DFT results

[r²SCAN+rVV10] methyl-terminated amorphous SiO2 with residual OH (2.8 Si-CH3 and 1.4 OH per nm²), a model of SiOCH, reaction RuCpEt(CO)2 → Ru(C5H5)Et(CO)* + CO (RuCpEt(CO)2 = dicarbonyl(cyclopentadienyl)(ethyl)ruthenium) at a full inhibitor layer of acetic acid (bound by AcOH + OH* → C2H3O2* + H2O; 0.7 per nm²), supercell area of 1.45 nm² (remark: not checked against measurements; from a constrained structure, not a true saddle; one patch of a glass that a learned potential made; the slab may have a lower form): transition-state energy (relative to the separated reactants) = 1.68 eV, activation barrier (from the adsorbed state) = 2.28 eV, shift of the transition-state energy by the inhibitor (inhibited less uninhibited surface, each at its best site) = 0.32 eV
[r²SCAN on r²SCAN+rVV10 geometries] a-SiOCN containing 11 at.% H (Si40O40N18C10H14 cell), reaction Si-C + HF → Si-F + H-C of one molecule with one Si-C bond, lowest value found among bonds of this type (remark: barely checked against measurements; the glass is a bond-switching model; probably about 0.2 eV too low, to judge by coupled cluster on molecules): transition-state energy (relative to the free gas and the empty glass) = 0.66 eV
[optB88-vdW//r²SCAN+rVV10] clean (110) facet of W, reaction MoCl5 → MoCl4* + Cl* at a full inhibitor layer of tris(dimethylamino)(methyl)silane (bound by SiMe(NMe2)3 → SiC5H15N2* + C2H6N*; 1.3 per nm²), less one molecule per cell,, supercell area of 1.48 nm² (remark: not checked against measurements): transition-state energy (relative to the separated reactants) = -5.80 eV, activation barrier (from the adsorbed state) = 0.54 eV, shift of the transition-state energy by the inhibitor (inhibited less uninhibited surface, each at its best site) = 0.20 eV
[optB88-vdW//r²SCAN+rVV10] clean (100)-oriented TiN surface, reaction MoCl5 → MoCl4* + Cl* at a full inhibitor layer of hexanethiol (bound by HexSH → C6H13S* + ½ H2; 5.6 per nm²), less one molecule per cell,, supercell area of 1.78 nm² (remark: not checked against measurements; from a constrained structure, not a true saddle; the inhibitors move aside, over an unknown barrier; the top may be a constrained point on the way into the layer): transition-state energy (relative to the separated reactants) = -0.70 eV, shift of the transition-state energy by the inhibitor (inhibited less uninhibited surface, each at its best site) = 4.37 eV
[r²SCAN+rVV10] clean (0001) facet of Ru, reaction [C5H6O2]H* + Ru(EtCp)2 → [C5H6O2]Ru(EtCp)* + EtCpH (Ru(EtCp)2 = bis(ethylcyclopentadienyl)ruthenium) at a full inhibitor layer of acetylacetone (enol) (bound by Hacac → C5H7O2* + ½ H2; 2.5 per nm²), supercell area of 1.57 nm² (remark: not checked against measurements): transition-state energy (relative to the separated reactants) = 2.02 eV, activation barrier (from the adsorbed state) = 2.96 eV, reaction energy (from the separated reactants to the adsorbed products) = 0.94 eV, reaction energy (from the separated reactants to the separated products) = 2.41 eV
[r²SCAN+rVV10] a-SiBCN containing 8 at.% H (Si28B24N54C8H10 cell), reaction B-N + H2 → B-H + H-N of one molecule with one B-N bond, at a 1.46 Å bond chosen as representative, where the B under attack is bound to 2 N and 1 C and the departing N to 2 B and 1 Si, that N having back bonds at 113° and 137° to the bond (remark: barely checked against measurements; the glass is a bond-switching model; other bonds change too; this glass's gap and easiest reactions may be those of defects; probably about 0.2 eV too low, to judge by coupled cluster on molecules): transition-state energy (relative to the free gas and the empty glass) = 1.81 eV, activation barrier (from the molecule's lowest state beside the bond) = 1.97 eV
[r²SCAN+rVV10] amorphous HfO2 with 6.7 OH per nm², reaction O-H* + Hf(MeCp)2Me(OMe) → O-Hf(MeCp)2(OMe)* + CH4 (Hf(MeCp)2Me(OMe) = methoxo(methyl)bis(methylcyclopentadienyl)hafnium) at a full inhibitor layer of trimethoxy(propyl)silane (bound by Si(nPr)(OMe)3 + H* → SiC5H13O2* + CH4O; 2.5 per nm²), 1.19 nm² cell (remark: not checked against measurements; from a constrained structure, not a true saddle; one patch of a glass that a learned potential made): transition-state energy (relative to the separated reactants) = 3.90 eV, activation barrier (from the adsorbed state) = 4.73 eV, shift of the transition-state energy by the inhibitor (inhibited less uninhibited surface, each at its best site) = 4.52 eV
[r²SCAN+rVV10] non-crystalline Al2O3 with 7.2 surface OH groups per square nanometer, reaction O-H* + Mo(MeCp)(CO)2(NO) → O-Mo(CO)2(NO)* + MeCpH (Mo(MeCp)(CO)2(NO) = dicarbonyl(methylcyclopentadienyl)(nitrosyl)molybdenum) at a full inhibitor layer of aniline (bound by aniline + OH* → C6H6N* + H2O; 4.5 per nm²), supercell area of 1.11 nm² (remark: not checked against measurements; from a constrained structure, not a true saddle; one patch of a glass that a learned potential made; the slab has a lower form): transition-state energy (relative to the separated reactants) = 6.99 eV, activation barrier (from the adsorbed state) = 7.59 eV, shift of the transition-state energy by the inhibitor (inhibited less uninhibited surface, each at its best site) = 6.81 eV
[rev-vdW-DF2//r²SCAN+rVV10] clean (111) facet of Cu, reaction Hf(NEtMe)4 → Hf(NEtMe)3* + NEtMe* (Hf(NEtMe)4 = tetrakis(ethylmethylamido)hafnium) at a full inhibitor layer of 3-hexyne (bound by hexyne → C6H9* + ½ H2; 2.7 per nm²), less one molecule per cell,, supercell area of 1.48 nm² (remark: not checked against measurements; the inhibitors move aside, over an unknown barrier): transition-state energy (relative to the separated reactants) = 1.40 eV, activation barrier (from the adsorbed state) = 2.30 eV, shift of the transition-state energy by the inhibitor (inhibited less uninhibited surface, each at its best site) = 2.26 eV, reaction energy (from the separated reactants to the adsorbed products) = 0.70 eV
[r²SCAN+rVV10] amorphous Si3N4 surface with 4.3 NH2 nm⁻² and 4.3 NH nm⁻², reaction [C2H3O2]* + WF6 → F* + [C2H3O2]WF5 at a full inhibitor layer of acetic acid (bound by AcOH + NH2* → C2H3O2* + NH3; 4.3 per nm²), less one molecule per cell,, supercell area of 1.16 nm² (remark: not checked against measurements; a higher saddle may lie on the way; an unconfirmed saddle; its edge-sharing tetrahedra may be unusually reactive; one patch of a glass that a learned potential made; the slab has a lower form): transition-state energy (relative to the separated reactants) = 0.81 eV, activation barrier (from the adsorbed state) = 1.65 eV
[r²SCAN+rVV10] non-crystalline TiO2 with 4.1 surface OH groups per square nanometer, reaction O-[C6H11]* + Ru(EtCp)2 → O-Ru(EtCp)* + [C6H11]EtCp (Ru(EtCp)2 = bis(ethylcyclopentadienyl)ruthenium) at a full inhibitor layer of 3-hexyne (bound by hexyne + H* → C6H11*; 2.7 per nm²), supercell area of 1.46 nm² (remark: not checked against measurements; a higher saddle may lie on the way; an unconfirmed saddle; one patch of a glass that a learned potential made): transition-state energy (relative to the separated reactants) = 2.43 eV, activation barrier (from the adsorbed state) = 3.11 eV
[rev-vdW-DF2 on r²SCAN+rVV10 geometries] amorphous Si40O70 (SiOₓ, x = 1.75), reaction Si-O + HF → Si-F + H-O of one molecule with one Si-O bond, on average for 3 bonds taken as representative (remark: barely checked against measurements; the glass is a bond-switching model; probably about 0.2 eV too low, to judge by coupled cluster on molecules; at some sites the attacked bond doesn't fully break; at some sites a higher saddle may lie on the way): transition-state energy (relative to the free gas and the empty glass) = 1.03 eV, activation barrier (from the molecule's lowest state beside the bond) = 1.38 eV
[optB88-vdW//r²SCAN+rVV10] bare C54-TiSi2(001) slab, reaction [C5H7O2]* + Ru(tmm)(CO)3 → [C5H7O2]Ru(tmm)(CO)2* + CO (Ru(tmm)(CO)3 = tricarbonyl(trimethylenemethane)ruthenium) at a full inhibitor layer of acetylacetone (enol) (bound by Hacac → C5H7O2* + H*; 2.6 per nm²), less one molecule per cell,, supercell area of 1.57 nm² (remark: not checked against measurements; the slab has a lower form; the top may be a constrained point on the way into the layer): transition-state energy (relative to the separated reactants) = 0.26 eV
[optB88-vdW//r²SCAN+rVV10] amorphous MoO3 with an OH density of 4.1 nm⁻², as a model of native Mo oxide, reaction Ru(tmm)(CO)3 → Ru(tmm)(CO)2* + CO (Ru(tmm)(CO)3 = tricarbonyl(trimethylenemethane)ruthenium) at a full inhibitor layer of acetic acid (bound by AcOH + OH* → C2H3O2* + H2O; 4.1 per nm²), less one molecule per cell,, supercell area of 1.46 nm² (remark: not checked against measurements; a structure isn't fully relaxed; from a constrained structure, not a true saddle; one patch of a glass that a learned potential made; the reference layer relaxed to a lower form): transition-state energy (relative to the separated reactants) = 0.98 eV, activation barrier (from the adsorbed state) = 1.70 eV, shift of the transition-state energy by the inhibitor (inhibited less uninhibited surface, each at its best site) = 0.08 eV
[r²SCAN+rVV10] clean (110) facet of Mo, reaction Mo(CO)6 → Mo(CO)5* + CO* at a full inhibitor layer of trimethylamine (bound by NMe3 → C3H8N* + ½ H2; 3.3 per nm²), less one molecule per cell,, supercell area of 1.54 nm² (remark: not checked against measurements; from a constrained structure, not a true saddle; the inhibitors move aside, over an unknown barrier): transition-state energy (relative to the separated reactants) = -4.75 eV, shift of the transition-state energy by the inhibitor (inhibited less uninhibited surface, each at its best site) = 0.56 eV
[optB88-vdW//r²SCAN+rVV10] clean (0001) facet of Co, reaction Hf(NMe2)4 → C8H23HfN4* + H* (by C-H scission; Hf(NMe2)4 = tetrakis(dimethylamido)hafnium) at a full inhibitor layer of butanethiol (bound by BuSH → C4H9S* + ½ H2; 6.1 per nm²), supercell area of 1.47 nm² (remark: not checked against measurements; a surface atom is drawn up, over an unknown barrier; from a constrained structure, not a true saddle): transition-state energy (relative to the separated reactants) = 4.44 eV, activation barrier (from the adsorbed state) = 5.13 eV